Simulation summary

[rev-vdW-DF2] Ag₂CuPCl₆ (R3, #146): electron effective mass m* = 0.73 mₑ
[GLLB-SC] ordered SnSe₀.₇₅Te₀.₂₅, two-dimensional (2D) nanosheet, in-plane ε_xx = ε_yy = +1.5%: electron effective mass m* = 0.19 mₑ
[optB88-vdW] PbZnTe2 (R3m), -2% biaxial strain in the (0001) plane: electron effective mass m* = 0.35 mₑ
[DFT (LDA)] CH₄N₂Se (Pmc2₁, #26): electron effective mass m* = 1.69 mₑ
[HSE06+D3] InSH (Pm, #6), uniaxial strain ε = -2% along [001]: electron effective mass m* = 0.32 mₑ
[MS0] CuBGeS4 (I-4): electron effective mass m* = 0.37 mₑ
[DFT-PBEsol] BiSr₅PO₂ (Cm, #8): electron effective mass m* = 0.18 mₑ
[hybrid DFT (HSE06)] MgBi2O4 (C2/m): electron effective mass m* = 0.62 mₑ
[rVV10] C₆H₈Tl₂O₄ (P1̄, #2): electron effective mass m* = 0.86 mₑ
[hybrid DFT (HSE06)] cesium iridium fluoride (Cs₂IrF₅) (P4/mmm, #123) (remark: doubtful): electron effective mass m* = 0.62 mₑ
[DFT (r2SCAN)] Rb₂TeAt₆ (I4/m, #87): electron effective mass m* = 0.41 mₑ
[OFR2] thiourea (thiocarbamide) (Pnma, #62): electron effective mass m* = 1.46 mₑ